1. Al3P2As in P3m1, +0.75% uniaxial strain along [1-100]: GFN1-xTB (tight binding) energy relative to the unstrained cell 0.354 meV/atom, uniaxial stress, positive in tension 0.702 GPa
2. Mo<sub>2</sub>Pt<sub>3</sub>Pd in Pmm2, (001) plane strained biaxially by +2%: PET-MAD-S 1.6 (machine-learned potential) energy relative to the unstrained cell 16.92 meV/atom, mean in-plane stress, positive in tension 8.716 GPa
3. ordered W<sub>0.75</sub>Mo<sub>0.25</sub>O<sub>3</sub> in Pmm2, -3% strain applied along the [010] axis: HSE06 (remark: doubtful: it includes the strain energy of another functional's geometry) energy relative to the unstrained cell 5.060 meV/atom
4. NaAg<sub>2</sub>PS<sub>4</sub> in I-42m, -3.6% strain applied along the [001] axis: MACE-MPA-0 (machine-learned potential) energy relative to the unstrained cell 1.227 meV/atom, uniaxial stress, positive in tension -0.450 GPa
5. CdMnCl<sub>4</sub>, isolated sheet, +3.6% in-plane biaxial strain: MACE-MPA-0 (machine-learned potential) energy relative to the unstrained cell 13.86 meV/atom, mean in-plane stress, positive in tension 1.333 N/m
6. Cs2Sn2Cl3Br3 in P4mm, +1.6% uniaxial strain along [100]: PBE energy relative to the unstrained cell 1.148 meV/atom, uniaxial stress, positive in tension 0.635 GPa
7. ordered W<sub>0.5</sub>Mo<sub>0.5</sub>Te<sub>2</sub> in P-6m2, (0001) plane strained biaxially by -0.8%: rev-vdW-DF2 energy relative to the unstrained cell 1.632 meV/atom, mean in-plane stress, positive in tension -1.248 GPa
8. CuAlTi<sub>2</sub>O<sub>6</sub> in R3, (0001) plane strained biaxially by +1.2%: PBEsol energy relative to the unstrained cell 3.750 meV/atom, mean in-plane stress, positive in tension 5.129 GPa
9. Li<sub>5</sub>TaO<sub>5</sub> in C2/m, +0.75% strain applied along the [100] axis: PBE energy relative to the unstrained cell 0.247 meV/atom, uniaxial stress, positive in tension 1.060 GPa
10. Be3MgO4 in I-42m, -1% biaxial strain in the (100) plane: MACE-MPA-0 (machine-learned potential) energy relative to the unstrained cell 1.283 meV/atom, mean in-plane stress, positive in tension -2.536 GPa
11. CuAu-ordered Ga<sub>0.5</sub>Al<sub>0.5</sub>N, (110) in-plane biaxial strain of -1.5%, no out-of-plane cell relaxation: SevenNet-l3i5 (machine-learned potential) energy relative to the unstrained cell 6.376 meV/atom, mean in-plane stress, positive in tension -6.302 GPa
12. breithauptite (NiSb) in P63/mmc, +2% biaxial strain in the (0001) plane: MACE-MPA-0 (machine-learned potential) energy relative to the unstrained cell 9.877 meV/atom, mean in-plane stress, positive in tension 4.322 GPa
13. Ge<sub>3</sub>N<sub>4</sub> in P31c, (0001) plane strained biaxially by -0.5%: LDA energy relative to the unstrained cell 0.638 meV/atom, mean in-plane stress, positive in tension -1.840 GPa
14. hollandite-type KIr<sub>4</sub>O<sub>8</sub> in I4/m, (001) plane strained biaxially by -1%: PET-OMAD-S (machine-learned potential) energy relative to the unstrained cell 1.532 meV/atom, mean in-plane stress, positive in tension -2.018 GPa
15. 2H-SnS<sub>2</sub> in P-3m1, +1.5% [11-20]/[1-100] shear strain: PET-MAD-S 1.6+D3(BJ) (machine-learned potential) energy relative to the unstrained cell 0.709 meV/atom, shear stress 0.657 GPa
16. ordered HgS<sub>0.625</sub>Se<sub>0.375</sub> in P3m1, +0.8% strain applied along the [0001] axis: Stillinger-Weber (force field) energy relative to the unstrained cell 0.361 meV/atom, uniaxial stress, positive in tension 0.557 GPa
17. Hf2V3N5 in R-3m, +1.6% biaxial strain in the (0001) plane: SevenNet-l3i5 (machine-learned potential) energy relative to the unstrained cell 4.996 meV/atom, mean in-plane stress, positive in tension 5.145 GPa
18. Na<sub>2</sub>CoSnO<sub>4</sub> in C2/m, (001) in-plane biaxial strain of +2%, no out-of-plane cell relaxation: PET-OMat-S (machine-learned potential) energy relative to the unstrained cell 6.512 meV/atom, mean in-plane stress, positive in tension 4.158 GPa
19. GaSc<sub>3</sub>O<sub>6</sub> in R3, (0001) in-plane biaxial strain of +1%, no out-of-plane cell relaxation: optB88-vdW energy relative to the unstrained cell 3.441 meV/atom, mean in-plane stress, positive in tension 4.535 GPa
20. Zn<sub>4</sub>ZrSb<sub>2</sub>As<sub>2</sub> in P4/mmm, (001) in-plane biaxial strain of +3%, no out-of-plane cell relaxation: r2SCAN (remark: doubtful) energy relative to the unstrained cell 15.95 meV/atom
21. SnSi<sub>2</sub> in I4/mmm, (110) plane strained biaxially by -1.5%: PBEsol (remark: doubtful) energy relative to the unstrained cell 4.814 meV/atom
22. Hf2Ti2VN5 in R-3m, -4.5% uniaxial strain along [11-20], other dimensions held: PET-OMAD-S (machine-learned potential) energy relative to the unstrained cell 31.32 meV/atom, uniaxial stress, positive in tension -23.55 GPa
23. MgCdSSe in P3m1, (10-10) plane strained biaxially by -2.4%: vdW-DF-cx energy relative to the unstrained cell 6.050 meV/atom, mean in-plane stress, positive in tension -1.530 GPa
24. InGaZnO4 in R3m, +2.25% shear strain between [0001] and [1-100]: PBEsol energy relative to the unstrained cell 1.122 meV/atom, shear stress 1.339 GPa